DFT results

crystal & case & method & remark & result \\
\hline
elementary step RhF$_6$* → RhF$_5$* + F* on NH-covered Rh(111) with 6.0 preadsorbed NH per nm² & supercell area of 1.01 nm² & RPBE//rev-vdW-DF2 & the layer rearranges into a higher form than its reference, and a lower one may exist & activation barrier from the adsorbed reactant 0.98 eV \\
aluminum nitride & boron-magnesium pair (B$_{\mathrm{Al}}$–Mg$_{\mathrm{Al}}$), charge 0, spin 1/2, about Cs symmetry, nucleus: N with 1 B at 1.47 Å, 2 Al at 1.90 to 1.91 Å and 1 Mg at 2.12 Å, 3.26 Å from the atom with the most spin & DD-PBE0 on HSE06 geometries & the sign means little, as η is near 1 & quadrupole coupling eQVzz/h of ¹⁴N 1.01 MHz \\
gas-phase ligand exchange Rh(C2H4)2(acac) + AlCl3 → Rh(C2H4)2Cl + Al(acac)Cl2 & acac: acetylacetonate & r2SCAN-D4//ωB97X-D3(BJ) & not checked against measurements & reaction enthalpy at 298 K -78.6 kJ/mol \\
ZnSnO$_3$ (amorphous) & reaction Sn-O + H2 → Sn-H + H-O of one molecule with one Sn-O bond, initial state, molecule next to a typical 2 Å bond, attacked Sn [5 O], leaving O [2 Sn, 1 Zn, 126° and 132° to the bond] & r2SCAN+rVV10 & a learned potential made the glass & Bader charge of the attacked Sn 2.50 e; Bader charge of the leaving O -1.28 e; Bader charge of the molecule's attacking H 0.00 e; Bader charge of the transferred H -0.03 e \\
initially bare W(110), then modified (added H: 7.1 per nm²) & recoil ejection of W from the surface, kick along the outward normal to the W atom, which has 10 W-W and 3 W-H bonds to the surface and lies 1.07 Å below the highest atom, 0.85 nm² cell at 0 K & r2SCAN molecular dynamics & this method missed its lab check on differences between elements' cohesive energies; the free atom's calculated spin isn't the real one's; it probably has to squeeze past another atom; from the kinematics of one elastic head-on hit from behind, so not a sputtering threshold & minimum He ion energy to give the threshold recoil 131 eV; minimum Ne ion energy to give the threshold recoil 30.6 eV; minimum Ar ion energy to give the threshold recoil 18.6 eV; minimum Kr ion energy to give the threshold recoil 12.7 eV; minimum Xe ion energy to give the threshold recoil 11.2 eV; minimum electron energy to give the threshold recoil 582 keV \\
the aqueous cleavage of the Ge-O bond of GeF3-OSi(OH)3 (a cluster model of a silicate of Ge) by HF & 3 further explicit waters, etchant at 1 mol/L, associative path & PBE0-D3(BJ)/SMD//B3LYP-D4 & this method missed its lab check & Gibbs energy barrier at 25 °C (largest rise from the reactants or any minimum reached first) 38.7 kJ/mol; log10 of the Eyring rate per bond in s⁻¹ (25 °C, 1 mol/L of etchant) 6.0 \\
clean (100)-oriented TiN surface & surface Ti atom (bonded to 5 N and H, and to C of the adsorbate; 0.1 Å below the adsorbate-free surface's top heavy atom) beside the adsorbed product of the step AlMe2* → AlMe* + Me* (earlier: AlMe3 monomer dissociates at its bond to Me), adsorbed at an areal density of 0.86/nm² & r2SCAN+rVV10 & the program warned about the relaxation's electronic state; the product may have lower forms & shortest bond length Ti-N 2.07 Å; longest bond length Ti-N 2.13 Å; bond length Ti-H 2.20 Å; bond length Ti-C (to the adsorbate) 2.65 Å \\
α-cristobalite SiO$_2$(101) with 4.9 Q³ silanols/nm² & In atom (in CH5InN; bonded to N and C, and to 2 O of the surface) of the adsorbed product of the step O-InMe2* + NH3 → O-InMe(NH2)* + CH4 (earlier: InMe3 binds at O-H and loses Me as CH4), adsorbed at an areal density of 0.61/nm² & r2SCAN+rVV10 & the product may have lower forms & bond length In-N 2.10 Å; bond length In-C 2.13 Å; shortest bond length In-O (to the surface) 2.06 Å; longest bond length In-O (to the surface) 2.33 Å; height above the adsorbate-free surface's top heavy atom 1.1 Å \\
C on Si's site near the interface of nitrided SiO2 on 4H-SiC(11-20) & 0.9 Å into the 4H-SiC from interface 1, at a site bonded to 1 C + 2 N + 1 O & HSE06 & one site in one model; this method missed its lab check & transition level above valence band of 4H-SiC (+1/0) 0.01 eV; transition level below conduction band of 4H-SiC (+1/0) 3.12 eV; transition level above valence band of amorphous SiO2 (+1/0) 2.55 eV; transition level below conduction band of amorphous SiO2 (+1/0) 4.92 eV \\
vacancy-compensated Be-doped Pca2₁ Hf$_{0.5}$Zr$_{0.5}$O$_2$, Be on 3.12% of cation sites and vacancies on 1.56% of O sites & (001) film, +2% biaxial strain, Zr$_{16}$Hf$_{15}$BeO$_{63}$ SQS cell, homogeneous polarization switching via Pbcm with O crossing the cation planes & PBEsol & the same calculation in r2SCAN+rVV10 missed its lab check; real films switch at far lower fields & intrinsic coercive field from the path's steepest slope (forward) 14.7 MV/cm; intrinsic coercive field from the path's steepest slope (backward) 14.4 MV/cm \\
Mo-site-doped 2H-MoTe$_2$ (P63/mmc) with an atomic ratio Zr/(Mo + Zr) of 4.17% (5.4×10²⁰ cm⁻³) & 3D bulk layered phase, charge-neutral ordered dopants, undoped r2SCAN+rVV10 cell, mm2 dopant site, no spin-orbit & r2SCAN on r2SCAN+rVV10 geometries & not checked against measurements; another form is close in energy, and other methods may prefer it; its carriers are neither clearly free nor bound & calculated gap between the doped cell's filled and empty bands (at the sampled k-points) 0.113 eV \\
amorphous phase of In-Ga-Zn-O with 2:1:3 cation stoichiometry & H atom (of a hydroxyl; nearest O at 1.011 and 1.63 Å; its O has Ga at 1.95 Å (which has 5 O), In at 2.15 Å (6 O)) at interstitial H (charge -1; as a hydroxyl; nearest metals Ga at 2.3 Å, In at 2.7 Å, Zn at 2.7 Å, In at 2.9 Å and In at 3.0 Å) & HSE06 on r2SCAN geometries & such values missed their lab check, which had only other elements; a learned potential made the glass; the structure isn't a minimum in HSE06; it may ionize in a larger cell; metals trap two of the electrons, and in HSE06 such forms are almost never as stable as charge +1 & quadrupole coupling C_Q of ²H 0.168 MHz; field-gradient asymmetry η 0.12 \\